MACE-MPA-0 (machine-learned potential) predicts that SrAl2Si2 [P-3m1, no. 164] (at 3 GPa) has a cell volume per atom of 22 Å³/atom.
r2SCAN meta-GGA gives NbW [R-3m, no. 166] a DOS near E_F (about ±0.2 eV) of 0.863 states/eV per atom.
DFT-LDA predicts that a sheet of ZrS2 (+1.2% uniaxial strain in its plane, at right angles to a shortest lattice vector) has a strain energy of 1.335 meV/atom and an in-plane uniaxial stress (+ tensile, − compressive) of 0.947 N/m.
AM05 gives Co3Au3Sn2 [R-3m, no. 166] a DOS near E_F (about ±0.2 eV) of 1.002 states/eV per atom, a spin polarization P close to the Fermi level of -59.32 % and a maximum atom-resolved spin moment of 1.685 Bohr magnetons.
revTPSS gives orthorhombic YCrO3 ((100) plane strained biaxially by +1%) (remark: not the ground state) a total magnetic moment per atom of 0.6 μB/atom.
PET-OMat-S (machine-learned potential) gives Ni3Au3Sn2 [Amm2, no. 38] (remark: doubtful: it relaxed to a cell whose proportions differ from the given one's by over 8%) a cell volume per atom of 17 Å³/atom.
DFT (PBEsol) gives YPb2 [P6/mmm] a mass density of 9.697 g/cm^3, an average nearest-neighbour interatomic distance of 3.217 Å, an a-axis length of 5.380 Å, a c-axis length of 3.439 Å and a mean bond length between the Pb site and its 3 nearest neighbours of 3.106 Å.
DFT (PBE) predicts that CoNi2Si6 [I4/mmm] (+2% uniaxial strain along [100]) has a DOS near E_F (about ±0.2 eV) of 0.179 states/eV per atom, a strain energy of 2.953 meV/atom and an axial stress under uniaxial loading (tensile positive) of 3.603 GPa.
DFT (PBE) gives CsCl-type AgZn a mass density of 8.897 g/cm^3, an average nearest-neighbour interatomic distance of 2.759 Å, an a-axis length of 3.186 Å and a mean bond length between the Ag site and its 8 nearest neighbours of 2.759 Å. In experiments on it, a = 3.162 Å (CsCl type (B2)).
PET-MAD-S 1.6+D3(BJ) (machine-learned potential) predicts that LaOBiS2 [P4/nmm] (+1.5% uniaxial strain along [110]) has a cell volume per atom of 23 Å³/atom.
DFT (PBEsol) gives In2GaAl3P6 [P-4m2, no. 115] ((110) plane strained biaxially by -3%) a (110) out-of-plane strain of 3.030 %.
r2SCAN meta-GGA gives HfPtSSe3 [P3m1] a calculated smallest valence-to-conduction band gap at the same k-point of 1.073 eV.
HSE06@PBE gives Ba3CdSn4O12 [Pmm2, no. 25] a calculated smallest valence-to-conduction band gap at the same k-point of 2.596 eV.
rSCAN predicts that HfSi [Cmmm] has a DOS near E_F (about ±0.2 eV) of 0.391 states/eV per atom.
DFT (PBEsol) predicts that Ni2SSe [R-3m, no. 166] has a formation energy per atom of -0.3 eV per atom.
DFT (PBE) gives HfZrO4 [P-4m2] (at 16 GPa) a cell volume per atom of 11 Å³/atom.